First-principles data

SevenNet-0+D3(BJ) (machine-learned potential) predicts that Mg2Cd2Zn3Te7 [R3m, #160] has a shear modulus (Hill average) of 11.75 GPa, a Young's modulus (Hill average) of 32.33 GPa, an elastic constant C11 of 62.48 GPa, an elastic constant C12 of 35.19 GPa, an elastic constant C13 of 31.95 GPa and an elastic constant C33 of 66.19 GPa.
SevenNet-0 (machine-learned potential) gives ScLuAl2S6 [P21/c, #14] a shear modulus (Hill average) of 29.60 GPa, a Young's modulus (Hill average) of 77.82 GPa, a Poisson's ratio (Hill average) of 0.314, a longitudinal speed of sound in a polycrystal of 5.343 km/s, a transverse speed of sound in a polycrystal of 2.781 km/s and an elastic Debye temperature of 340.1 K.